Computed values

| compound | system | theory | remark | result |
|---|---|---|---|---|
| bare Mo(110) surface | ordered monolayer of the carboxylic acid C12H24O2 (R-COOH → RCOO* + ½ H2, R = undecyl), 3.58 molecules/nm², 1 per cell | rev-vdW-DF2 | this kind of calculation missed its lab check; such changes were mostly too negative; a carboxylate has bent over, and binds through its carbon too | overlayer-induced change in work function ΔW -0.89 eV |
| pristine (-111) facet of monoclinic-phase ZrO2 | ordered monolayer of the thiol C6H6S (R-SH → RS* + H*, R = phenyl, H* on a surface anion), 2.25 molecules/nm², 1 per cell | r²SCAN+rVV10 on rev-vdW-DF2 geometries | this kind of calculation missed its lab check; such changes were mostly too negative | vacuum level shift ΔE_vac on coating, excluding band bending -0.47 eV |
| bare (111) surface of Cu2O | ordered monolayer of the thiol C10H5F17S (R-SH → RS* + H*, R = 1H,1H,2H,2H-perfluorodecyl, H* on a surface anion), 2.15 molecules/nm², 2 per cell | BEEF-vdW on rev-vdW-DF2 geometries | this kind of calculation missed its lab check; such changes were mostly too negative; a non-stoichiometric surface may be more stable; includes a rearrangement of the surface | vacuum level shift ΔE_vac on coating, excluding band bending -0.65 eV |
| bare anatase TiO2(101) | ordered monolayer of the phosphonic acid C11H25O4P (R-PO(OH)2 → RPO3H* + H*, R = 11-hydroxyundecyl, H* on a surface anion), 5.17 molecules per nm², 2 per cell | r²SCAN+rVV10 on rev-vdW-DF2 geometries | this kind of calculation missed its lab check; such changes were mostly too negative; protons moved, so the layer isn't quite the equation's product | vacuum level shift ΔE_vac on coating, excluding band bending -0.80 eV |
| bare Cu(111) surface | ordered monolayer of the phosphonic acid C11H23O3P (R-PO(OH)2 → RPO3H* + ½ H2, R = undec-10-enyl), 5.21 molecules/nm², 2 per cell | optB88-vdW on rev-vdW-DF2 geometries | this kind of calculation missed its lab check; such changes were mostly too negative; noisy by about 0.05 eV | overlayer-induced change in work function ΔW -0.66 eV |
| pristine (001) facet of monoclinic-phase HfO2 | ordered monolayer of the thiol C11H24OS (R-SH → RS* + H*, R = 11-hydroxyundecyl, H* on a surface anion), 2.53 molecules/nm², 2 per cell | BEEF-vdW on rev-vdW-DF2 geometries | this kind of calculation missed its lab check; such changes were mostly too negative; includes a rearrangement of the surface | vacuum level shift ΔE_vac on coating, excluding band bending -1.04 eV |
| bare (0001)-oriented α-Al2O3 substrate | ordered monolayer of the amine C6H7N (R-NH2 → RNH2*, R = phenyl), 3.41 molecules/nm², 2 per cell | optB88-vdW on rev-vdW-DF2 geometries | this kind of calculation missed its lab check; such changes were mostly too negative | vacuum level shift ΔE_vac on coating, excluding band bending -1.85 eV |
| bare monoclinic WO3(001) | ordered monolayer of the amine C6H7N (R-NH2 → RNH2*, R = phenyl), 3.69 molecules per nm², 2 per cell | rev-vdW-DF2 | this kind of calculation missed its lab check; such changes were mostly too negative | vacuum level shift ΔE_vac on coating, excluding band bending -1.70 eV |
| bare W(110) | ordered monolayer of the amine C18H39N (R-NH2 → RNH2*, R = octadecyl), 4.04 molecules per nm², 2 per cell | rev-vdW-DF2 | this kind of calculation missed its lab check; such changes were mostly too negative | overlayer-induced change in work function ΔW -2.71 eV |
| (0001) surface of β-Si3N4 with OH and NH coverages of 6.0 and 6.0 nm⁻² | ordered monolayer of the silanetriol C11H26O3Si (O-H* + R-Si(OH)3 → O-Si(OH)2R* + H2O, R = undecyl), 2 molecules/nm², 1 per cell | BEEF-vdW on rev-vdW-DF2 geometries | this kind of calculation missed its lab check; such changes were mostly too negative; the silanes aren't cross-linked | vacuum level shift ΔE_vac on coating, excluding band bending -0.25 eV |
| bare Co(0001) surface | ordered monolayer of the carboxylic acid C7H6O2 (R-COOH → RCOO* + ½ H2, R = phenyl), 4.76 molecules/nm², 2 per cell | r²SCAN+rVV10 on rev-vdW-DF2 geometries | this kind of calculation missed its lab check; such changes were mostly too negative | overlayer-induced change in work function ΔW -1.85 eV |
| α-cristobalite SiO2(101) with 4.9 Q³ silanols per nm² | ordered monolayer of the silanetriol C12H28O3Si (O-H* + R-Si(OH)3 → O-Si(OH)2R* + H2O, R = dodecyl), 2.45 molecules/nm², 1 per cell | r²SCAN+rVV10 on rev-vdW-DF2 geometries | this kind of calculation missed its lab check; such changes were mostly too negative; the silanes aren't cross-linked | vacuum level shift ΔE_vac on coating, excluding band bending 0.24 eV |